Computed values

Within PBE, Sn3Si3C2 (P3m1, #156) is found to have an electronic density of states near the Fermi level (within about 0.2 eV) of 0.371 states/eV per atom.
Within MACE-MPA-0 (machine-learned potential), TiWNi2Si4 (P2/m) is found to have a formation energy from the elements of -0.35 eV/atom.